Computed values

BAs (F4̄3m, #216), P_B at the As core of the 90° Shockley partial dislocation, Burgers vector 1/6⟨112⟩, line along ⟨110⟩, glide plane (111), core structure: glide set, with the double-period reconstruction, one defect per 13.5 Å of line / r2SCAN / shortest interatomic distance from P in the bulk crystal (charge state +2): 2.29 Å / Lowdin charge of P, bulk defect in charge state +2: 0.20 e
SiC (F-43m), P on Si's site at the C core of the 90° Shockley partial, Burgers vector 1/6⟨112⟩, line along ⟨110⟩, glide plane (111), core structure: glide set, with the double-period reconstruction, one defect per 12.3 Å of line / r2SCAN / shortest interatomic distance from P in the bulk crystal (charge state +1): 1.82 Å / Lowdin charge of P, bulk defect in charge state +1: 1.29 e